Formula  Space group  Case  Functional  Remark  Result
the reaction Sc(CH3)Br2* + H* → ScBr2* + CH4* on Al/Sc-terminated Al3Sc(111)  -  -  harmonic transition-state theory on optB88-vdW//rev-vdW-DF2  the same calculation in rev-vdW-DF2 missed its lab check on barriers; the saddle is only one stage's, and another may be higher; DFT didn't follow the whole path  log10 of the forward rate constant in s⁻¹ (200 °C, per site at unit coverages) 4.0; log10 of the forward rate constant in s⁻¹ (300 °C, per site at unit coverages) 5.7; log10 of the forward rate constant in s⁻¹ (400 °C, per site at unit coverages) 6.8; log10 of the backward rate constant in s⁻¹ (300 °C, per site at unit coverages) 5.9
niobium nitride (Nb₄N₅)  #87  DFT-r2SCAN optimised crystal structure  r²SCAN with spin–orbit coupling + Boltzmann transport with a constant mean free path  not checked against measurements  transverse orbital magnetoresistance Δρ/ρ (averaged over three axes, with field times mean free path at 100 T nm) 0.79 %; transverse orbital magnetoresistance Δρ/ρ (averaged over three axes, with field times mean free path at 1000 T nm) 28 %; longitudinal orbital magnetoresistance Δρ/ρ (averaged over three axes, with field times mean free path at 100 T nm) 0.15 %; longitudinal orbital magnetoresistance Δρ/ρ (averaged over three axes, with field times mean free path at 1000 T nm) 4.7 %
ruthenium silicide (Ru₂Si)  #62  free-standing (001) slab, 0.62 nm thick,, [100] transport at 300 K, 10 atomic layers, two Si-terminated surfaces with an as-cut outer Si–Ru interlayer distance of 0.24 Å  r²SCAN  not checked against measurements  ballistic conductance per width 4.93 G₀/nm; ballistic conductance per cross-sectional area 0.620 ×10¹⁵ S/m²; ratio to the bulk's ballistic conductance per area 1.24; ratio to the bulk's conductivity (at the same constant relaxation time) 1.69
polar orthorhombic ZrO₂ (space group 29) with cation-site Pb at 6.25% and compensating O vacancies on 3.12% of the O sublattice  -  stress-free, one Zr₃₀Pb₂O₆₂ SQS, monodomain, 1 = long axis, 3 = polarization direction with fluorite as the nonpolar reference  r²SCAN  not checked against measurements  elastic constant C11 315 GPa; elastic constant C22 329 GPa; elastic constant C33 330 GPa; elastic constant C23 109 GPa; elastic constant C13 89 GPa; elastic constant C12 112 GPa